{"formula": "SrZn2In", "sg": "R3m", "case": "(11-20) surface, 4.4 Å film", "xc": "r2SCAN", "average nearest-neighbor distance [Å]": 2.797, "film thickness (nucleus to nucleus) [Å]": 2.613, "shortest interatomic distance [Å]": 2.493}
{"formula": "Ir1 Pd1 Ru1(11-20)", "sg": "P3m1, trigonal", "case": "6.8 Å film", "xc": "r2SCAN", "average nearest-neighbor distance [Å]": 2.599, "film thickness (nucleus to nucleus) [Å]": 5.527, "shortest interatomic distance [Å]": 2.528}
{"formula": "Fe1 Ga1 Zr4(110)", "sg": "P4/mcc, tetragonal", "case": "4.6 Å film", "xc": "r2SCAN", "average nearest-neighbor distance [Å]": 2.638, "film thickness (nucleus to nucleus) [Å]": 3.679, "shortest interatomic distance [Å]": 2.474}
{"formula": "Ga3 In3 S1 Te5", "sg": "Cm, monoclinic", "case": "sheet, 1 layer", "xc": "r2SCAN+D3(BJ)", "average nearest-neighbor distance [Å]": 2.597, "thickness excluding van der Waals radii [Å]": 5.477, "a [Å]": 4.120, "b [Å]": 23.96}
{"formula": "MoCo5Pt6", "sg": "Immm", "case": "(001) surface, 5.7 Å film", "xc": "PBEsol", "average nearest-neighbor distance [Å]": 2.579, "film thickness (nucleus to nucleus) [Å]": 3.722, "shortest interatomic distance [Å]": 2.558}
{"formula": "Hf2GaN", "sg": "R-3m", "case": "(11-20) surface, 4.8 Å film", "xc": "r2SCAN", "average nearest-neighbor distance [Å]": 2.298, "film thickness (nucleus to nucleus) [Å]": 3.098, "shortest interatomic distance [Å]": 2.096}
{"formula": "Sn3AsTe2", "sg": "C2/m", "case": "(001) surface, 13.1 Å film", "xc": "r2SCAN", "average nearest-neighbor distance [Å]": 2.941, "film thickness (nucleus to nucleus) [Å]": 11.57, "shortest interatomic distance [Å]": 2.765}
{"formula": "La1 S1 Te2", "sg": "Cmcm, orthorhombic", "case": "sheet, 2 layers", "xc": "r2SCAN+D3(BJ)", "average nearest-neighbor distance [Å]": 2.944, "thickness excluding van der Waals radii [Å]": 21.45, "average interlayer spacing [Å]": 12.60}
{"formula": "TaW4", "sg": "I4/m", "case": "(100) surface, 17.8 Å film", "xc": "r2SCAN", "average nearest-neighbor distance [Å]": 2.709, "film thickness (nucleus to nucleus) [Å]": 16.64, "shortest interatomic distance [Å]": 2.594}
{"formula": "CoAu5", "sg": "P4/mmm", "case": "(110) surface, 8.1 Å film", "xc": "PBEsol", "average nearest-neighbor distance [Å]": 2.703, "film thickness (nucleus to nucleus) [Å]": 6.164, "shortest interatomic distance [Å]": 2.528}
{"formula": "As1 Bi1 Pd1(001)", "sg": "P213, cubic", "case": "9.5 Å film", "xc": "r2SCAN", "average nearest-neighbor distance [Å]": 2.554, "film thickness (nucleus to nucleus) [Å]": 7.822, "shortest interatomic distance [Å]": 2.436}
{"formula": "MgSc3In", "sg": "Cmcm", "case": "(001) surface, 7.0 Å film", "xc": "r2SCAN", "average nearest-neighbor distance [Å]": 3.025, "film thickness (nucleus to nucleus) [Å]": 5.010, "shortest interatomic distance [Å]": 2.978}
{"formula": "AuBiTe", "sg": "P213", "case": "(001) surface, 3.4 Å film", "xc": "r2SCAN", "average nearest-neighbor distance [Å]": 2.799, "film thickness (nucleus to nucleus) [Å]": 1.687, "shortest interatomic distance [Å]": 2.796}
{"formula": "Al3 Co1 Cu2 Sc2 Zr1(010)", "sg": "Amm2, orthorhombic", "case": "17.0 Å film", "xc": "r2SCAN", "average nearest-neighbor distance [Å]": 2.527, "film thickness (nucleus to nucleus) [Å]": 15.62, "shortest interatomic distance [Å]": 2.382}
{"formula": "Co3 Ni2 Si5(110)", "sg": "P4/mmm, tetragonal", "case": "7.9 Å film", "xc": "r2SCAN", "average nearest-neighbor distance [Å]": 2.327, "film thickness (nucleus to nucleus) [Å]": 6.106, "shortest interatomic distance [Å]": 2.247}
{"formula": "ZrTiAs2", "sg": "P63mc", "case": "(11-20) surface, 7.4 Å film", "xc": "r2SCAN", "average nearest-neighbor distance [Å]": 2.520, "film thickness (nucleus to nucleus) [Å]": 6.128, "shortest interatomic distance [Å]": 2.432}
{"formula": "Ce1 Ge1 Ti1(100)", "sg": "I4/mmm, tetragonal", "case": "8.0 Å film", "xc": "PBEsol", "average nearest-neighbor distance [Å]": 2.747, "film thickness (nucleus to nucleus) [Å]": 6.507, "shortest interatomic distance [Å]": 2.593}
{"formula": "Mo2 Nb3 W2(10-11)", "sg": "R-3m, rhombohedral", "case": "11.5 Å film", "xc": "r2SCAN", "average nearest-neighbor distance [Å]": 2.655, "film thickness (nucleus to nucleus) [Å]": 10.36, "shortest interatomic distance [Å]": 2.475}
{"formula": "LiUN2", "sg": "I41/amd", "case": "(001) surface, 13.8 Å film", "xc": "PBEsol", "average nearest-neighbor distance [Å]": 2.179, "film thickness (nucleus to nucleus) [Å]": 10.89, "shortest interatomic distance [Å]": 2.162}
{"formula": "CoPt3", "sg": "P4/mmm", "case": "(110) surface, 7.7 Å film", "xc": "r2SCAN", "average nearest-neighbor distance [Å]": 2.613, "film thickness (nucleus to nucleus) [Å]": 5.755, "shortest interatomic distance [Å]": 2.553}
{"formula": "Al1 Ir2 Sb1 Ta2(110)", "sg": "I-42d, tetragonal", "case": "6.4 Å film", "xc": "r2SCAN", "average nearest-neighbor distance [Å]": 2.559, "film thickness (nucleus to nucleus) [Å]": 4.858, "shortest interatomic distance [Å]": 2.504}
{"formula": "CuPt-ordered In2PAs(11-20)", "sg": "R3m, rhombohedral", "case": "4.2 Å film", "xc": "r2SCAN", "average nearest-neighbor distance [Å]": 2.521, "film thickness (nucleus to nucleus) [Å]": 2.780, "shortest interatomic distance [Å]": 2.487}
{"formula": "Fe1 Ir1 Ti2(110)", "sg": "P4/mmm, tetragonal", "case": "8.4 Å film", "xc": "PBEsol", "average nearest-neighbor distance [Å]": 2.489, "film thickness (nucleus to nucleus) [Å]": 6.506, "shortest interatomic distance [Å]": 2.321}
{"formula": "CuInO3", "sg": "R3m", "case": "(11-20) surface, 5.1 Å film", "xc": "r2SCAN", "average nearest-neighbor distance [Å]": 1.892, "film thickness (nucleus to nucleus) [Å]": 3.525, "shortest interatomic distance [Å]": 1.791}